Calculated properties

Ba3Se2Te (P-3m1) by LDA → average electron effective mass 0.35 m0
Fr₂RbH₃ (I4/mmm, #139), -1% isotropic strain within the (100) plane by PBEsol → cell volume per atom 30 Å^3/atom
NbMnRuIr (F4̄3m, #216), +0.5% isotropic strain within the (111) plane by LDA → electronic density of states near the Fermi level (within about 0.2 eV) 0.447 states/eV per atom, mean magnitude of the group velocity on the Fermi surface 3.932 10⁵ m/s, spin polarization ratio near the Fermi energy 29.32 %, maximum spin magnetic moment on a single atom 3.561 μB
Li₆Cl₂I₃Br (P1, #1) by PBEsol+D3 (remark: doubtful) → hole conductivity effective mass (directional harmonic mean) 1.189 m0
Ba4GeP (P4/mmm), +5.4% shear strain between [110] and [001] by HISS → lowest ω_opt(Γ) (< 0 if imaginary) 33.81 1/cm
Cu₆SnMoSe₄S₄ (Imm2, #44) by PBEsol → bulk modulus B0 61 GPa
SrLaLiSSe₂ (Cmcm, #63) by HSE06 → calculated band gap 2.6 eV
ZrW₂AlC₂ (P6₃/mmc, #194) by PBEsol → bulk modulus B0 237 GPa